Calculated properties

Formula & Space group & Method & Calculated energy band gap [eV] & measured \\
\hline
TiAl & P-6m2, No. 187 & optB88-vdW & 0.00 & TiAl (phase not stated): band gap 0 eV (metallic, no gap) \\
Pb2Be2SSe3 & P3m1, No. 156 & B3LYP & 1.05 & - \\